When the reaction O-H* + Ru(EtCp)2 → O-Ru(EtCp)* + EtCpH (Ru(EtCp)2 = bis(ethylcyclopentadienyl)ruthenium) at a full inhibitor layer of acetylacetone (enol) (bound by Hacac + OH* → C5H7O2* + H2O; 3.0 per nm²) on hydroxylated m-ZrO2(-111) slab carrying 4.5 bridging OH per nm² (A = 1.33 nm² per cell) is calculated with r²SCAN+rVV10 (remark: not checked against measurements; from a constrained structure, not a true saddle), the transition-state energy relative to the separated reactants is 4.73 eV, the reaction barrier from the adsorbed state is 5.44 eV and the increase in TS energy caused by the inhibitor, relative to the uninhibited surface, each at its best site is 3.94 eV.